PBEsol0 predicts that MgSnO2 (space group P4mm, #99) has a theoretical bandgap energy of 2.86 eV.
PBE0 predicts that GeSi3 (space group R3m) (+1.2% biaxial strain in the (0001) plane) has a theoretical bandgap energy of 1.68 eV.
PW91 gives Hf2Ta3N5 (space group R-3m, #166) a theoretical bandgap energy of 0.00 eV.
DFT-HSE06 predicts that ordered IrGe0.125Si0.875 (space group R3, #146) (remark: doubtful: the step to a band edge, which was taken from another method's bands, may not hold here) has a theoretical bandgap energy of 0.00 eV.
revPBE gives zincblende ZnS (space group F-43m, #216) (sheared by +0.75% between the [001] and [110] axes) a theoretical bandgap energy of 2.33 eV. When unstrained ZnS (β, F-43m) is measured, the band gap is 3.54 eV (300 K).
GFN1-xTB (tight binding) predicts that ordered MoS1.75Se0.25 (space group Pm, #6) (+2.25% [010] uniaxial strain, lateral dimensions fixed) (remark: doubtful: it relaxed to a cell whose proportions differ from the given one's by over 8%) has a theoretical bandgap energy of 0.75 eV.
rev-vdW-DF2 gives In2NP (space group P3m1, #156) a theoretical bandgap energy of 0.00 eV.
DFT-PBEsol gives Ga5AlP4As2 (space group P3m1, #156) (+1.6% uniaxial strain parallel to [11-20]) a theoretical bandgap energy of 0.36 eV.